Task: estimate the r2SCAN with HSE06 band edges result for a Ba monovacancy in NaBa4Sb3O12 (space group Im-3m).
Answer: ε(−1/−2) − E_v 0.97 eV and E_c − ε(−1/−2) 2.61 eV

Task: estimate the HSE06 result for a Cd monovacancy in cadmium zinc sulfide (CdZn2S3) (space group Cc).
Answer: ε(+2/0) − E_v 0.57 eV, E_c − ε(+2/0) 2.25 eV, ε(0/−2) − E_v 1.03 eV and E_c − ε(0/−2) 1.79 eV

Q: What does HSE06 give for a pair made of a Ti-for-Hf substitution and an O monovacancy in monoclinic hafnium dioxide?
A: The ε(−1/−2) − E_v is 5.20 eV and the E_c − ε(−1/−2) is 0.49 eV.

Q: What does PBE0 give for a pair made of a Zr-for-Al substitution and a H interstitial in corundum (aluminium oxide)?
A: The ε(+2/0) − E_v is 4.64 eV, the ε(0/−1) − E_v is 7.36 eV and the ε(−1/−2) − E_v is 8.39 eV.

Q: What does HSE06 give for a pair made of substitutional Ge and substitutional O in carbon (space group Fd-3m)?
A: The ε(+2/+1) − E_v is 0.24 eV, the E_c − ε(+2/+1) is 5.06 eV, the ε(+1/0) − E_v is 2.09 eV, the E_c − ε(+1/0) is 3.21 eV, the ε(0/−1) − E_v is 3.66 eV and the E_c − ε(0/−1) is 1.64 eV.

Q: What does HSE06 give for a Cl-for-O substitution in silver platinum oxide (AgPtO2) (space group P2/m) (2n site at (0.41, 0.5, 0.77)) (remark: further charges may be stable)?
A: The ε(+1/−1) − E_v is 1.61 eV and the E_c − ε(+1/−1) is 0.05 eV.

Q: What does HSE06 give for N on O's site next to Si on Hf's site in HfSiO4 (space group I41/amd) (remark: N_O–Si_Hf(+5) may not be converged; N_O–Si_Hf(+4) may not be converged)?
A: The ε(+5/+4) − E_v is 0.70 eV and the E_c − ε(+5/+4) is 6.54 eV.

Q: What does DD-RSH-CAM give for a Ba monovacancy in BaHfSi3O9 (space group P-6c2) (remark: further charges may be stable)?
A: The ε(−1/−2) − E_v is 2.77 eV and the E_c − ε(−1/−2) is 6.06 eV.

Task: estimate the r2SCAN with HSE06 band edges result for a F-for-O substitution in Ruddlesden-Popper SrLa2Al2O7 (site multiplicity 2, Wyckoff letter b, coordinates 0, 0, 0.5) (remark: further charges may be stable).
Answer: ε(+1/0) − E_v 4.35 eV and E_c − ε(+1/0) 0.02 eV

Q: What does r2SCAN+rVV10 with HSE06 band edges give for K on B's site in h-BN (space group P63/mmc)?
A: The ε(+1/0) − E_v is 0.51 eV, the E_c − ε(+1/0) is 5.01 eV, the ε(0/−1) − E_v is 2.38 eV, the E_c − ε(0/−1) is 3.14 eV, the ε(−1/−2) − E_v is 3.83 eV and the E_c − ε(−1/−2) is 1.69 eV.

Q: What does HSE06 give for interstitial H in BaSbO(BO3) (space group Pnma)?
A: The ε(+1/−1) − E_v is 3.33 eV and the E_c − ε(+1/−1) is 1.50 eV.

Q: What does HSE06 give for S on Sn's site in SnS2 (space group Fd-3m) (remark: further charges may be stable)?
A: The ε(+1/0) − E_v is 0.70 eV and the E_c − ε(+1/0) is 1.37 eV.